DFT results

Compound, Case, Functional, Remark, Result
CH3NH adsorbed on the Ru(10-11) surface, -, rev-vdW-DF2, -, Bader charge on the adsorbate (net) -0.29 e; Δφ on adsorption at 0.93 nm² per adsorbate -0.61 eV; largest harmonic frequency of the adsorbed species 3341 cm-1
acetone adsorbed on amorphous SiO2 with 4.1 OH per nm², "coverage 0.69 per nm², intact", r²SCAN+rVV10, "one small patch, and a learned potential made the glass; the surface is metastable, as it has a lower form; at best metastable, as a reacted form is lower in r2SCAN+rVV10", "Bader charge on the adsorbate (net, positive for electron loss) 0.07 e; adsorbate-induced shift of the vacuum level 0.07 eV"
RhCl adsorbed on Rh(111) precovered with 6.0 Cl per nm², 1.01 nm² cell, rev-vdW-DF2, an adsorbed state may be short-lived, Bader charge on the adsorbate (net) -0.08 e; work-function difference between the surface with and without the adsorbate 0.54 eV; largest harmonic frequency of the adsorbed species 381 cm-1
SiH2N(CH3)2 adsorbed on the Mo(111) surface, -, rev-vdW-DF2, -, Bader charge on the adsorbate (net) -0.67 e; Δφ on adsorption at 1.2 nm² per adsorbate -0.42 eV; largest harmonic frequency of the adsorbed species 2982 cm-1
CH2C(O)CHN(CH2)CH2O adsorbed on the Cu(111) surface, -, rev-vdW-DF2, -, Bader charge on the adsorbate (net) -1.12 e; Δφ on adsorption at 0.9 nm² per adsorbate -0.88 eV; largest harmonic frequency of the adsorbed species 3096 cm-1
"SiH2(NEt2)2 adsorbed on Si(100)-(2×1), with one H on each dimer atom", "coverage 0.42 per nm², intact", r²SCAN+rVV10, -, "Bader charge on the adsorbate (net, positive for electron loss) 0.00 e; adsorbate-induced shift of the vacuum level -0.19 eV"
"CH3OH* on F-precovered Ir(111), 3.9 F nm⁻²", 1.03 nm² cell, rev-vdW-DF2, -, Bader charge on the adsorbate (net) 0.19 e; work-function difference between the surface with and without the adsorbate -0.86 eV; largest harmonic frequency of the adsorbed species 3037 cm-1
H2O on clean TiC(100), "coverage 0.82 per nm², intact", r²SCAN+rVV10, -, "Bader charge on the adsorbate (net, positive for electron loss) 0.00 e; ΔΦ_ads -0.26 eV"
CCHCHC adsorbed on the Co(0001) surface, -, rev-vdW-DF2, -, Bader charge on the adsorbate (net) -1.02 e; Δφ on adsorption at 0.85 nm² per adsorbate -0.46 eV; largest harmonic frequency of the adsorbed species 3062 cm-1
Ta(NH2)I2* on the N-terminated ε-TaN(10-11) surface, -, rev-vdW-DF2, "some starts fell apart, so it may be short-lived", Bader charge on the adsorbate (net) -0.34 e; Δφ on adsorption at 1.12 nm² per adsorbate -0.04 eV; largest harmonic frequency of the adsorbed species 3393 cm-1
NH2NH adsorbate on the N/Ti-terminated TiN(100) facet, -, rev-vdW-DF2, -, Bader charge on the adsorbate (net) -0.54 e; Δφ on adsorption at 1.07 nm² per adsorbate -0.35 eV; largest harmonic frequency of the adsorbed species 3365 cm-1
"Al(OiPr)3 adsorbed on hydroxylated α-Al2O3(0001), with 15.3 bridging OH per nm²", "coverage 0.73 per nm², intact", r²SCAN+rVV10, -, "Bader charge on the adsorbate (net, positive for electron loss) 0.05 e; adsorbate-induced shift of the vacuum level 0.14 eV"